DFT results

crystal & case & theory & remark & result \\
\hline
CH₃-functionalized α-cristobalite SiO₂(101) with 4.9 Si–CH₃ sites/nm² & C atom (in C5H8O2; bonded to H and 2 C) of reacted acetylacetone (enol) (turned into C6H11O2 (with CH3 from the slab, on Si)), coverage 0.61 per nm² & PBEsol ΔSCF on r2SCAN+rVV10 geometries & its lab check passed, but had no case like this; other products may be lower & C 1s XPS binding energy referred to the vacuum level of the surface before adsorption and calibrated to a single measured peak 288.79 eV \\
Si(100)-2×1 surface saturated with H–Si–Si–OH dimers, all oriented the same way within a row & C atom (bonded to 3 H and Al; one of 2 alike) of intact adsorbed AlMe2Cl, coverage 0.85 per nm² & PBEsol ΔSCF on r2SCAN+rVV10 geometries & its lab check passed, but had no case like this & C 1s XPS binding energy referred to the vacuum level of the surface before adsorption and calibrated to a single measured peak 287.95 eV \\
pristine Mo(110) & C atom (in C6H13S; bonded to 2 H and 2 C; one of 4 alike) of reacted HexSH (split into C6H13S (on Mo) and H (on Mo)), coverage 0.89 per nm² & r2SCAN ΔSCF on r2SCAN+rVV10 geometries & its lab check passed, but had no case like this; other products may be lower & C 1s XPS peak position on a Fermi-referenced binding-energy scale calibrated with one measured line 284.67 eV \\
Ru(0001)-(1×1)-H with H in all fcc hollows & C atom (in CHF; bonded to H and F, and to 2 Ru of the surface) of reacted CF (turned into CHF (with H from the slab, on Ru)), coverage 0.99 per nm² & PBEsol ΔSCF on r2SCAN+rVV10 geometries & its lab check passed, but had no case like this; other products may be lower & C 1s XPS peak position on a Fermi-referenced binding-energy scale calibrated with one measured line 284.93 eV \\
bare alpha-Al₂O₃ (0001) & C atom (bonded to H and 2 C, and to Al of the surface) of intact adsorbed pyrrole, coverage 0.73 per nm² & PBEsol ΔSCF on r2SCAN+rVV10 geometries & - & C 1s XPS binding energy referred to the vacuum level of the surface before adsorption and calibrated to a single measured peak 290.35 eV \\